When ordered Zr0.25Ti0.75S2 (space group R-3m, #166) (pressure: 3 GPa) is calculated with HSE06, the theoretical band gap is 0.23 eV.
When Mg7S3SeTe3 (space group R3m, #160) is calculated with r²SCAN0+SOC, the theoretical band gap is 2.86 eV.
We ran HISS on ZnMoF6 (space group R-3, #148) and found that its theoretical band gap is 3.51 eV.
When VZrCN (space group P4/nmm) (on the lattice of VTiCN) is calculated with HSE06, the theoretical band gap is 0.00 eV.
We ran HSE12 on W2CrSi2C5 (space group P3m1, #156) and found that its theoretical band gap is 0.00 eV.
We ran GLLB-SC on Cd2HgZn3S6 (space group P3m1, #156) (under biaxial strain of +2% in the (10-10) plane) and found that its theoretical band gap is 1.68 eV.
When TiRh2Li (space group P4/mmm, #123) (same cell size and shape as TiRh2Zn) is calculated with HSE06, the theoretical band gap is 0.00 eV.
When Ba2AlNbO6 (space group Fm-3m, #225) is calculated with QSGW, the theoretical band gap is 5.67 eV.
When CaCd2O3 (space group P-3m1, #164) is calculated with HSE06, the theoretical band gap is 2.08 eV.
When TiPd (space group P21/m) is calculated with LDA, the theoretical band gap is 0.00 eV.
We ran optB86b-vdW on Fr2AsOCl3F2 (space group Cm, #8) and found that its theoretical band gap is 2.12 eV.
When Sr5Mg (space group P4/mmm, #123) (same cell size and shape as Ca5Mg) is calculated with LDA, the theoretical band gap is 0.00 eV.